Q: What does r2SCAN give for I on a lattice site (I_Ge) in Ge (defect charge of +1) (remark: rough, as its electronic state depends on the k-points; sensitive to a small gap between the defect's levels)?
A: The stretching force constant between I and Ge (the nearest Ge) is 1.1 eV/Å² and the stretching force constant between I and Ge (the 2nd to 4th nearest Ge) is 1.0 eV/Å².